[DFT-PBE] LaBiTi2O6 (No. 155), under 7.5 GPa: DOS within ~0.2 eV of EF = 0.377 states/eV per atom
[PET-OMat-S (machine-learned potential)] SiC (No. 119): ΔHf = 0.39 eV/atom; vs observed: SiC (phase not stated): formation enthalpy -65.3 kJ/mol, or -0.338 eV/atom (298 K)